Simulation summary

## amorphous SiO2 with 4.1 OH per nm², reaction O-[C4H12NSi]* + Hf(NO3)4 → O-Hf(NO3)3* + [C4H12NSi]NO3 at a full inhibitor layer of bis(dimethylamino)dimethylsilane (bound by SiMe2(NMe2)2 + H* → SiC4H12N* + C2H7N; 2.1 per nm²), less one molecule per cell,, 1.45 nm² cell, gas at 10 Pa
transition-state theory on optB88-vdW//r2SCAN+rVV10 results
remark: not checked against measurements; one patch of a glass that a learned potential made; the reference layer relaxed to a lower form; the slab has a lower form; with estimated vibrations
lg(r_net / s⁻¹) per site, competing pathways excluded, T = 150 °C: -14.3
lg(r_net / s⁻¹) per site, competing pathways excluded, T = 250 °C: -12.1
lg(r_net / s⁻¹) per site, competing pathways excluded, T = 350 °C: -10.5

## polar orthorhombic (Pca21) ZrO2 with Si on 3.12% of the cation sites, stress-free, one quasi-random Zr31SiO64 cell, single domain, axis 1 the long one and 3 along the polarization as counted from fluorite
r2SCAN+rVV10 results
remark: not checked against measurements
piezoelectric constant e33: -1.83 C/m²
piezoelectric constant e31: -1.98 C/m²
piezoelectric constant e32: -2.02 C/m²
piezoelectric constant e15: -0.39 C/m²
piezoelectric constant e24: 0.97 C/m²

## zinc blende CSi, calcium substitutional on silicon (CaSi), defect charge -1, spin moment 1 μB, 1×10²⁰ defects per cm³, phonon-electron scattering not included
HSE06 (partly with r2SCAN force constants) + T-matrix and Boltzmann transport results
remark: the same calculation in r2SCAN missed its lab check on dopants that give free carriers; the defect's scattering is probably a little low; leaves out scattering by the defect's spin or reorientation; may not be converged in the phonon mesh; from a small supercell, whose images affect the defect strongly
200 K lattice thermal conductivity: 311 W m⁻¹ K⁻¹
400 K lattice thermal conductivity: 177 W m⁻¹ K⁻¹
600 K lattice thermal conductivity: 127 W m⁻¹ K⁻¹

## reaction Co(CH2CHCH2)(CO)3* → Co(CH2CHCH2)(CO)2* + CO* on Co/Si-terminated CoSi(100) precovered with 3.8 CO per nm², A = 1.56 nm²
rev-vdW-DF2 results
remark: this method missed its lab check on clean surfaces' barriers; the barrier may be too high, as the path starts above the reactants' lowest state; an earlier saddle may be higher; the clean surface's value is doubtful; the clean surface's cell may differ in width
ETS(covered) − ETS(clean), both relative to the gas phase: 0.02 eV